- tungsten(IV) selenide (WSe₂) in P6₃mc: optB88-vdW relative energy vs. the 2H polytype 3.82 meV atom⁻¹